First-principles data

1. Sc2SeO6 in P321: r2SCAN shifted to the HSE06 gap photon energy at which the direct absorption coefficient reaches 1 μm⁻¹ 4.70 eV, computed absorption onset energy minus bandgap 0.46 eV, photon energy at which the direct absorption coefficient reaches 10 μm⁻¹ 5.32 eV, α at 589 nm (direct transitions only) 0.00 per μm, η_max of an ideal 0.5 μm thick solar cell (direct transitions only) 0.0 %
2. Rb4SrCl6 in R-3c: r2SCAN+rVV10 shifted to the HSE06 gap photon energy at which the direct absorption coefficient reaches 1 μm⁻¹ 6.43 eV, computed absorption onset energy minus bandgap 0.03 eV, photon energy at which the direct absorption coefficient reaches 10 μm⁻¹ 7.36 eV, α at 589 nm (direct transitions only) 0.00 per μm, η_max of an ideal 0.5 μm thick solar cell (direct transitions only) 0.0 %
3. C16H23N3O6 in P1: r2SCAN+rVV10 shifted to the HSE06 gap photon energy at which the direct absorption coefficient reaches 1 μm⁻¹ 3.61 eV, computed absorption onset energy minus bandgap 0.00 eV, photon energy at which the direct absorption coefficient reaches 10 μm⁻¹ 3.62 eV, α at 589 nm (direct transitions only) 0.00 per μm, η_max of an ideal 0.5 μm thick solar cell (direct transitions only) 0.9 %
4. C18H16BrN in P-1: r2SCAN+rVV10 shifted to the HSE06 gap photon energy at which the direct absorption coefficient reaches 1 μm⁻¹ 4.05 eV, computed absorption onset energy minus bandgap 0.11 eV, photon energy at which the direct absorption coefficient reaches 10 μm⁻¹ 4.20 eV, α at 589 nm (direct transitions only) 0.00 per μm, η_max of an ideal 0.5 μm thick solar cell (direct transitions only) 0.0 %